formula  symmetry  case  theory  result
Heusler SnZrCo2  Fm-3m, no. 225  -  r2SCAN, Reuss's bound at 300 K  Reuss bulk modulus KR at 300 K (r2SCAN) 154.0 GPa
Al2CaS4  R-3m, no. 166  (0001) surface  r2SCAN+rVV10  ionization potential (IP) 5.6 eV
Sc2GeTe4  C2/m, no. 12  temperature: 300, bands: hse06, carriers: holes, doping: 19  AMSET without the carriers' screening of phonons (r2SCAN's bands fitted to HSE06's, with spin-orbit coupling)  Seebeck coefficient calculated with AMSET at 300 K and a hole concentration of 10¹⁹ cm⁻³ 334 uV/K; (S²σ)_max for hole doping (AMSET, T = 300 K) 13.1 μW/(cm K²); peak thermoelectric power factor (PF) for holes along the most favorable axis calculated with AMSET at 300 K 19.7 μW/(cm K²); thermoelectric power factor (PF) anisotropy ratio, best/worst axis, with hole doping optimized for the best axis (AMSET, T = 300 K) 5.9; p-type zT_max at 300 K for an assumed κ_lat 0.30
CCl2F2  Fdd2  -  rev-vdW-DF2  mass per unit volume 2.03 g/cc; decomposition energy ΔEd (compound minus competing phases) 26 meV per atom
Sc5O6  C2/m, no. 12  -  r2SCAN  Fermi-surface variation of the superconducting energy gap Δ calculated with r2SCAN 36 %; ξ0 (clean limit, r2SCAN) 74 nm; clean-limit London penetration depth (r2SCAN) 54 nm; electron–phonon coupling constant times mean square phonon energy in r2SCAN 917 meV²; logarithmically averaged phonon energy ħω_log 35.3 meV
SbSeBr  Pnma, no. 62  -  rev-vdW-DF2  ΔHf -0.4 eV atom⁻¹
Zn2GeS4  I-4, no. 82  -  HSE06 with spin-orbit coupling where it matters, averaged at 300 K, over all directions  average hole effective mass (HSE06) 0.89 m_e
TiSe  Pnma, no. 62  -  r2SCAN  mass per unit volume 5.98 g/cc; decomposition energy ΔEd (compound minus competing phases) 13 meV per atom; crystal binding energy relative to isolated atoms 4.87 eV atom⁻¹; density of states at the Fermi level 0.24 per eV per atom
ZrMgN2  R-3m, no. 166  -  r2SCAN  atomic volume 11 Å³ per atom
diamond-cubic Ge  Fd-3m, no. 227  -  Meep, on r2SCAN with the gap of HSE06  extinction ratio of the wire grid at 193 nm 18.0 dB; transmission of the wire grid at 193 nm 40 %
spinel MgLu2S4  -  (100) surface  r2SCAN  specific surface energy 0.7 J m-2
Ga2Zn3Ca3  Cmcm, no. 63  (010) surface  r2SCAN  vacuum work function 2.6 eV